DFT results

At the PBE0 level, the Na-Ga pair (Naᵢ–Ga_Si) in quartz (SiO₂) [P3₂21] (remark: the host may rearrange around Ga_Si–Na_i(-2); Ga_Si–Na_i(-2) may not be converged; some electrons of Ga_Si–Na_i(-2) may be the host's own) shows a (2−/0) thermodynamic transition level above the valence band edge of 7.53 eV.